| crystal | symmetry | method | remark | shear modulus (Hill average) [GPa] | Young's modulus (Hill average) [GPa] |
|---|---|---|---|---|---|
| Mn₂IrPt | C2/m, No. 12 | PET-OMat-S (machine-learned potential) | not the ground state | 163.7 | 406.4 |